Calculated properties

crystal & case & theory & remark & result \\
\hline
W(110)–monoclinic HfO$_{2}$(010)–W(110) junction with O added at an areal density of 5.6 nm⁻² & W atom (bonded to 1 C at 2.03 Å, 1 O at 2.55 Å and 9 W at 2.65 to 3.19 Å; bonded to the added C; in the electrode's outer plane) at C on O's site (1.5 Å outside the electrode's outer plane) in a stack & PBEsol ΔSCF on r²SCAN geometries & atoms' shifts narrowly missed their lab check; one small model of the interface & W 4f BE shift vs. the same atom without the defect -0.24 eV; W 4f chemical shift due to initial-state effects, relative to the same atom in the defect-free system -0.28 eV; W 4f chemical shift due to final-state effects, relative to the same atom in the defect-free system 0.04 eV \\
monoclinic hafnium(IV) oxide & W–Sc complex ($\mathrm{W_{Hf}}$–$\mathrm{Sc_{Hf}}$), charge +1, atom: W with 7 O at 1.86 to 2.21 Å, part of the defect & r²SCAN ΔSCF & such values missed their lab check, which had only other elements & W 4f core-level shift with respect to W_Hf in the +2 charge state -0.28 eV; W 4f initial-state CLS vs. W_Hf (q = +2) -0.29 eV; final-state relaxation contribution to the W 4f BE shift (reference: W on the Hf sublattice at charge +2) 0.01 eV \\